Calculated properties

With LAK ΔSCF on r2SCAN geometries, we obtain for a Ga atom (neighbours O at 1.83, 1.85 and 1.90 Å; H at 1.60 Å; nearest metal Zn at 3.13 Å; 1.6 Å from the defect) at an O vacancy holding one H (charge +1; as H on metal; the missing O was bonded to 2 In, 1 Ga and 1 Zn; nearest metals Ga at 1.8 Å, Zn at 2.0 Å, In at 2.5 Å, In at 3.1 Å and In at 3.7 Å) in low-density non-crystalline InGaZnO₄ (mass density 5.24 g/cm³) (remark: not checked against measurements; a learned potential made the glass; without the cell's charged background, about 0.2 eV higher per unit of positive charge) a core-level Ga 2p binding-energy shift (relative to its element's mean in the defect-free film) of -0.18 eV.